DFT results

With r2SCAN, we obtain for a neutral C vacancy in Ti4C2PSe [P-6m2] (32-atom cell, from the pure elements) a formation energy of 2.78 eV.

With SevenNet-0 (machine-learned potential), we obtain for a neutral Zr_Sc center in tetragonal MgScZr [P4/nmm] (pure-element reservoirs, 24-atom supercell) a formation energy of 0.26 eV.

Calculations on a neutral Se_Ti center (site 1 of 3) in trigonal ZrTi3C2Se2 [P3m1] (pure-element reservoirs, 32-atom supercell) with r2SCAN+D3(BJ) yield a formation energy of 6.11 eV.

Calculations on a neutral V_Nd center in tetragonal NdNi2B2C [I4/mmm] (pure-element reservoirs, 30-atom supercell) with PBEsol yield a formation energy of 4.74 eV.